rhombohedral ZnInGaO₄ (IGZO) (R3m), point defect Sn_Ga, ordered structure, charge state +1, phonon-carrier scattering neglected, directionally averaged / PBEsol (partly with r2SCAN force constants) + T-matrix and Boltzmann transport (remark: the same calculation in r2SCAN missed its lab check on dopants that give free carriers; the defect's scattering is probably a little low; the real, disordered material conducts heat much less well) / lattice thermal conductivity at 300 K (1e17 defects/cm³): 23.2 W/(m K) / lattice thermal conductivity at 300 K (1e18 defects/cm³): 23.2 W/(m K) / lattice thermal conductivity at 300 K (1e19 defects/cm³): 23.0 W/(m K) / lattice thermal conductivity at 300 K (1e20 defects/cm³): 21.7 W/(m K) / lattice thermal conductivity at 300 K (1e21 defects/cm³): 16.1 W/(m K)
sapphire (aluminium oxide), point defect F_O, charge +1, defect conc. 1E20 cm-3, w/o free-carrier scattering / r2SCAN + T-matrix and Boltzmann transport (remark: this method missed its lab check on dopants that give free carriers; the defect's scattering is probably a little low) / lattice thermal conductivity at 300 K (perpendicular to c): 36.3 W/(m K) / lattice thermal conductivity at 300 K (along c): 38.0 W/(m K)
4H-carborundum (P6₃mc), point defect F_C, 4H, C(h) site, q = +1, F off-center, no phonon–carrier scattering, orientational average / HSE06 (partly with r2SCAN force constants) + T-matrix and Boltzmann transport (remark: the same calculation in r2SCAN missed its lab check on dopants that give free carriers; the defect's scattering is probably a little low; from a small supercell, whose images affect the defect strongly) / lattice thermal conductivity at 300 K (1e17 defects/cm³): 468 W/(m K) / lattice thermal conductivity at 300 K (1e18 defects/cm³): 443 W/(m K) / lattice thermal conductivity at 300 K (1e19 defects/cm³): 334 W/(m K) / lattice thermal conductivity at 300 K (1e20 defects/cm³): 168 W/(m K)
cubic gallium(III) phosphide, point defect Cu_Ga, defect charge -2, carrier-phonon scattering not included / r2SCAN + T-matrix and Boltzmann transport (remark: this method missed its lab check on dopants that give free carriers; the defect's scattering is probably a little low; the change in the bonds probably reaches beyond the atoms calculated) / lattice thermal conductivity at 300 K (1e17 defects/cm³): 104 W/(m K) / lattice thermal conductivity at 300 K (1e18 defects/cm³): 104 W/(m K) / lattice thermal conductivity at 300 K (1e19 defects/cm³): 101 W/(m K) / lattice thermal conductivity at 300 K (1e20 defects/cm³): 84.2 W/(m K) / lattice thermal conductivity at 300 K (1e21 defects/cm³): 43.0 W/(m K)
rutile germanium oxide (P4₂/mnm), point defect Sn_Ge, defect charge q = 0, n_def = 1 × 10^20 cm^-3, orientation-averaged / HSE06 (partly with r2SCAN force constants) + T-matrix and Boltzmann transport (remark: the same calculation in r2SCAN missed its lab check) / lattice thermal conductivity at 300 K (free paths limited by boundaries to 20 nm): 14.0 W/(m K) / lattice thermal conductivity at 300 K (free paths limited by boundaries to 100 nm): 24.2 W/(m K) / lattice thermal conductivity at 300 K (free paths limited by boundaries to 1000 nm): 36.7 W/(m K)
zinc-blende GaAs (F-43m), Mg on Ga's site, charge -1, no free-carrier scattering, 1e20 defects/cm³ / HSE06 (partly with r2SCAN force constants) + T-matrix and Boltzmann transport (remark: the same calculation in r2SCAN missed its lab check on dopants that give free carriers; the defect's scattering is probably a little low) / lattice thermal conductivity at 300 K (with only the defect's force-constant change): 32.7 W/(m K)
diamond cubic elemental silicon, point defect Nb_Si, net charge: -1, unpaired electrons: 2, free-carrier scattering omitted / HSE06 (partly with r2SCAN force constants) + T-matrix and Boltzmann transport (remark: the same calculation in r2SCAN missed its lab check on dopants that give free carriers; leaves out scattering by the defect's spin or reorientation; rough, as it's largely extrapolated to long waves; from a small supercell, whose images affect the defect strongly) / lattice thermal conductivity at 300 K (1e21 defects/cm³): 24.5 W/(m K)
zinc-blende boron monoarsenide, point defect Si_B, charge +1, defect conc. 1E20 cm-3, w/o free-carrier scattering / HSE06 (partly with r2SCAN force constants) + T-matrix and Boltzmann transport (remark: the same calculation in r2SCAN missed its lab check on dopants that give free carriers) / lattice thermal conductivity at 300 K (free paths limited by boundaries to 20 nm): 21.6 W/(m K) / lattice thermal conductivity at 300 K (free paths limited by boundaries to 100 nm): 70.4 W/(m K) / lattice thermal conductivity at 300 K (free paths limited by boundaries to 1000 nm): 188 W/(m K)
B1 magnesia, point defect As_Mg, defect charge +1, carrier-phonon scattering not included / r2SCAN + T-matrix and Boltzmann transport (remark: this method missed its lab check on dopants that give free carriers; the defect's scattering is probably a little low) / lattice thermal conductivity at 300 K (1e17 defects/cm³): 53.8 W/(m K) / lattice thermal conductivity at 300 K (1e18 defects/cm³): 53.6 W/(m K) / lattice thermal conductivity at 300 K (1e19 defects/cm³): 52.2 W/(m K) / lattice thermal conductivity at 300 K (1e20 defects/cm³): 43.1 W/(m K) / lattice thermal conductivity at 300 K (1e21 defects/cm³): 22.1 W/(m K)
zinc-blende indium(III) arsenide (F4̄3m), point defect B_In, charge state q = 0 / HSE06 (partly with r2SCAN force constants) + T-matrix and Boltzmann transport (remark: the same calculation in r2SCAN missed its lab check) / lattice thermal conductivity at 300 K (1e17 defects/cm³): 27.2 W/(m K) / lattice thermal conductivity at 300 K (1e18 defects/cm³): 27.0 W/(m K) / lattice thermal conductivity at 300 K (1e19 defects/cm³): 25.1 W/(m K) / lattice thermal conductivity at 300 K (1e20 defects/cm³): 17.0 W/(m K) / lattice thermal conductivity at 300 K (1e21 defects/cm³): 7.29 W/(m K)
wurtzite gallium(III) nitride, point defect As_N, q = +1, spin 1/2, defects at 1×10²⁶ m⁻³, phonon-electron scattering omitted, mean over crystal directions / r2SCAN + T-matrix and Boltzmann transport (remark: this method missed its lab check on dopants that give free carriers; leaves out scattering by the defect's spin or reorientation; rough, as its electronic state depends on the k-points; sensitive to a small gap between the defect's levels) / lattice thermal conductivity at 300 K (with only the defect's mass change): 170 W/(m K)
tetragonal rutile stannic oxide, point defect Sb_Sn, defects of charge +1 at 1×10²⁰ cm⁻³, no scattering by free electrons or holes, mean over crystal directions / HSE06 (partly with r2SCAN force constants) + T-matrix and Boltzmann transport (remark: the same calculation in r2SCAN missed its lab check on dopants that give free carriers) / lattice thermal conductivity at 300 K (with only the defect's mass change): 47.7 W/(m K)
cubic C (carbon) (Fd3̄m), point defect Mg_C, defect charge -2, carrier-phonon scattering not included / r2SCAN + T-matrix and Boltzmann transport (remark: this method missed its lab check on dopants that give free carriers) / lattice thermal conductivity at 300 K (1e17 defects/cm³): 2320 W/(m K) / lattice thermal conductivity at 300 K (1e18 defects/cm³): 2170 W/(m K) / lattice thermal conductivity at 300 K (1e19 defects/cm³): 1520 W/(m K) / lattice thermal conductivity at 300 K (1e20 defects/cm³): 649 W/(m K) / lattice thermal conductivity at 300 K (1e21 defects/cm³): 234 W/(m K)
cubic gallium(III) antimonide, point defect Mg_Ga, defect charge -1, carrier-phonon scattering not included / r2SCAN + T-matrix and Boltzmann transport (remark: this method missed its lab check on dopants that give free carriers; the defect's scattering is probably a little low) / lattice thermal conductivity at 300 K (1e17 defects/cm³): 36.2 W/(m K) / lattice thermal conductivity at 300 K (1e18 defects/cm³): 35.9 W/(m K) / lattice thermal conductivity at 300 K (1e19 defects/cm³): 33.4 W/(m K) / lattice thermal conductivity at 300 K (1e20 defects/cm³): 22.6 W/(m K) / lattice thermal conductivity at 300 K (1e21 defects/cm³): 9.53 W/(m K)
bixbyite indium sesquioxide (Ia3̄), point defect Sn_In, In site with S₆ symmetry, charge state +1, free-carrier scattering neglected / PBEsol (partly with r2SCAN force constants) + T-matrix and Boltzmann transport (remark: the same calculation in r2SCAN missed its lab check on dopants that give free carriers; the defect's scattering is probably a little low) / lattice thermal conductivity at 300 K (1e17 defects/cm³): 12.8 W/(m K) / lattice thermal conductivity at 300 K (1e18 defects/cm³): 12.8 W/(m K) / lattice thermal conductivity at 300 K (1e19 defects/cm³): 12.8 W/(m K) / lattice thermal conductivity at 300 K (1e20 defects/cm³): 12.6 W/(m K) / lattice thermal conductivity at 300 K (1e21 defects/cm³): 11.5 W/(m K)
zinc-blende AlAs (F-43m), B on As's site, charge -2, no free-carrier scattering, 1e20 defects/cm³ / r2SCAN + T-matrix and Boltzmann transport (remark: this method missed its lab check on dopants that give free carriers; the defect's scattering is probably a little low) / lattice thermal conductivity at 300 K (free paths limited by boundaries to 20 nm): 7.29 W/(m K) / lattice thermal conductivity at 300 K (free paths limited by boundaries to 100 nm): 16.5 W/(m K) / lattice thermal conductivity at 300 K (free paths limited by boundaries to 1000 nm): 33.8 W/(m K)